Calculated properties

Q: What does HSE06 give for Al-doped ferroelectric HfO2 (Pca21, 6.25% cation substitution, 1.56% of O sites vacant for charge compensation) with dopants filling adjacent (001) cation planes one after another (fully relaxed Hf30Al2O63 supercell)?
A: The ⟨ε^S⟩, static relative permittivity is 21.3, the ε_a at fixed strain (static, long axis) is 18.5, the low-frequency dielectric constant along [010], clamped cell is 22.4 and the low-frequency dielectric constant along [001], the polar axis, at constant strain is 22.9.

Task: estimate the RPBE//rev-vdW-DF2 result for the surface reaction NH3_ads → NH2_ads + H_ads on Mo(321) with 9.0 × 10¹⁴ cm⁻² of preadsorbed C (1.11 nm² surface supercell) (remark: not checked against measurements; the surface itself rearranges; the layer rearranges into a higher form than its reference, and a lower one may exist; the search may have missed a lower arrangement of the layer; may include a further rebuilding of the surface).
Answer: reaction energy relative to isolated adsorbed species, without coadsorbate interactions -0.38 eV

Task: estimate the a collision-limit estimate on r2SCAN-D4//PBE0-D3(BJ) result for the gas-phase reaction MoCl4(OH) → MoCl4 + OH (remark: not checked against measurements).
Answer: log10 of the upper limit to the high-pressure-limit rate constant (s⁻¹) at 200 °C -11.3, log10 of the upper limit to the high-pressure-limit rate constant (s⁻¹) at 300 °C -6.4 and log10 of the upper limit to the high-pressure-limit rate constant (s⁻¹) at 400 °C -3.0

Task: estimate the r2SCAN result for an In atom (bonded to 6 O; to 5 O without the defect; 2.52 Å from the defect) at interstitial H (charge +1; as a hydroxyl; nearest metals In at 2.5 Å, In at 2.6 Å, In at 2.7 Å, In at 2.8 Å and In at 3.0 Å) in In2O3 with an amorphous structure (remark: such values missed their lab check, which had only other elements; a learned potential made the glass).
Answer: nuclear quadrupole interaction constant C_Q(¹¹⁵In) 303 MHz and quadrupolar asymmetry parameter η_Q 0.15

Task: estimate the HISS result for fluorine substituting for oxygen in amorphous indium gallium zinc oxide (In:Ga:Zn = 3:1:1) (host O site with Ga/Zn/In/In neighbours originally at 1.86/2.06/2.34/2.48 Å, E_F at CB minimum, w.r.t. ½F2 and ½O2) (remark: a learned potential made the glass; not checked against measurements; one site in one model).
Answer: formation energy at charge +1 -1.51 eV and formation energy at charge -1 0.40 eV

Q: What does r2SCAN-D4/SMD//B3LYP-D4 give for the aqueous cleavage of the Si-F bond of Si(SiH3)3-F (a cluster model of silicon after a halogen's etch) by OH⁻ (4 further explicit waters, etchant at 1 mol/L, associative path) (remark: this method missed its lab check)?
A: The largest free energy barrier at 25 °C measured from the reactants or any preceding minimum is 19.7 kJ mol⁻¹ and the log10 of the Eyring rate constant per bond (s⁻¹) at 25 °C and 1 M etchant is 9.3.

Q: What does PBEsol (partly with r2SCAN force constants) + T-matrix and Boltzmann transport give for Al on B's site in zinc-blende BP in F-43m (neutral, 1e20 defects/cm³) (remark: the same calculation in r2SCAN missed its lab check)?
A: The ⟨τ_ph-def⁻¹⟩ at 1.5 THz is 0.061 ns⁻¹, the ⟨τ_ph-def⁻¹⟩ at 2 THz is 0.20 ns⁻¹, the ⟨τ_ph-def⁻¹⟩ at 3 THz is 1.3 ns⁻¹, the ⟨τ_ph-def⁻¹⟩ at 4 THz is 6.5 ns⁻¹, the ⟨τ_ph-def⁻¹⟩ at 6 THz is 190 ns⁻¹ and the ⟨τ_ph-def⁻¹⟩ at 8 THz is 120 ns⁻¹.

Q: What does LDA give for polar orthorhombic (Pca21) HfO2 with Si on 3.12% of the cation sites and Ti on 3.12% of the cation sites (0 GPa, Hf30SiTiO64 quasirandom supercell, single configuration, single domain, 1-axis on the long axis, 3-axis on the polarization vector as defined from cubic fluorite) (remark: not checked against measurements)?
A: The C44 is 86 GPa, the C55 is 82 GPa and the C66 is 124 GPa.

Task: estimate the r2SCAN result for the CTB on (10-11) in magnesium metal in P63/mmc (remark: not checked against measurements).
Answer: fault energy per unit area 97.9 mJ/m²

Q: What does optB88-vdW//rev-vdW-DF2 give for surface-bound MoOCl2 on (10-11)-oriented hexagonal MoSi2 with silicon termination (remark: the same calculation in rev-vdW-DF2 missed its lab check on binding energies)?
A: The G_ads (harmonic), 10 Pa, 200 °C is -2.81 eV, the G_ads (harmonic), 10 Pa, 300 °C is -2.51 eV and the G_ads (harmonic), 10 Pa, 400 °C is -2.20 eV.

Q: What does ωB97M-V//ωB97X-D3(BJ) give for the reaction AlH2(NiPr2)(g) + e⁻ → AlH(NiPr2)⁺(g) + H⁻(g) + e⁻ (remark: not checked against measurements)?
A: The E_th (thermochemical, 0 K) is 8.65 eV.

Q: What does r2SCAN+rVV10 give for 1,3-dimethylimidazol-2-ylidene adsorbed on bare TiN(100) (not dissociated, surface concentration 0.86E14 cm-2) (remark: this method missed its lab check)?
A: The adsorption energy E_ads (negative = exothermic) is -1.58 eV.

Q: What does ωB97M-V/C-PCM//B3LYP-D4 give for the aqueous oxidation of the Ge-Si bond of Ge(OH)2F-SiH3 (a cluster model of SiGe) by peracetic acid (3 further explicit waters, etchant at 1 mol/L, multistep oxidation) (remark: this method missed its lab check)?
A: The ΔG of the reactant complex vs. separated reactants (25 °C) is 12.3 kJ mol⁻¹, the G_rel of the intermediate (adduct, 25 °C, separated reactants as reference) is 44.4 kJ mol⁻¹, the ΔG‡ of TS2 measured from the separated reactants at 25 °C (Si–O formation with Ge–Si and O–O scission and H transfer) is 77.4 kJ mol⁻¹ and the Gibbs free energy of the product complex relative to the separated reactants at 25 °C is -418.5 kJ mol⁻¹.

Q: What does PBE0-D3(BJ)//ωB97X-D3(BJ) give for the entrance-channel complex for gas-phase formation of MoO(SiH2Cl)Cl2 from MoOCl3 and SiH2 by insertion (spin-1/2 state) (remark: not checked against measurements)?
A: The ΔH_298 with respect to the isolated reactants is -73.9 kJ mol⁻¹.

Q: What does RPBE//r2SCAN+rVV10 give for initially bare Ge(100), with buckled dimers (p(2×2)), after adsorbing 6.3 F per nm² (1.28 nm² cell) (remark: r2SCAN+rVV10 missed its lab check on level shifts)?
A: The change in vacuum level on surface modification, aligned to the potential in the slab interior is 2.18 eV.

Task: estimate the scalar-relativistic r2SCAN result for a pair of neutral Mg and K atoms in vacuum (lowest state found, positive when the dipole vector (− to +) points toward K).
Answer: dipole moment with the atoms 0.125 Å apart -1.85 D, dipole moment with the atoms 0.15 Å apart -2.48 D, dipole moment with the atoms 0.2 Å apart -2.08 D, dipole moment with the atoms 0.25 Å apart 2.74 D, dipole moment with the atoms 0.3 Å apart 0.88 D and dipole moment with the atoms 0.35 Å apart -0.45 D